{"formula": "Si(100)-(2×1):H with one H on each dimer atom", "case": "etch step (*O)2(*SiH)SiF + HF(g) → (*O)2SiF2 + *SiH2 (HF breaking the Si-Si dimer bond; O inserted in two of its back bonds), surface unit cell of 1.18 nm²", "xc": "transition-state theory on RPBE//r2SCAN+rVV10", "remark": "r2SCAN+rVV10 missed its lab check on barriers", "common logarithm of the reaction frequency per free site in s⁻¹ at 25 °C, gas supplied at 1 Torr": -23.3, "common logarithm of the reaction frequency per free site in s⁻¹ at 250 °C, gas supplied at 1 Torr": -12.1, "common logarithm of the reaction frequency per free site in s⁻¹ at 600 °C, gas supplied at 1 Torr": -6.0}
{"formula": "(0001) face of beta-Si₃N₄ bearing 6.0 fluorine atoms and 6.0 NH per square nanometer", "case": "ligand transfer F* + SiCl4 → Cl* + SiFCl3, which hands Cl to a top Si atom (originally bonded to 3 N and 1 F), surface unit cell of 1.50 nm²", "xc": "transition-state theory on r2SCAN+rVV10", "remark": "this method missed its lab check on barriers", "common logarithm of the reaction frequency per free site in s⁻¹ at 150 °C, gas supplied at 1 Torr": -23.7, "common logarithm of the reaction frequency per free site in s⁻¹ at 250 °C, gas supplied at 1 Torr": -19.0, "common logarithm of the reaction frequency per free site in s⁻¹ at 350 °C, gas supplied at 1 Torr": -15.7, "lg(k/s⁻¹) at 150 °C, reactant already adsorbed": -16.7, "lg(k/s⁻¹) at 250 °C, reactant already adsorbed": -11.3, "lg(k/s⁻¹) at 350 °C, reactant already adsorbed": -7.6}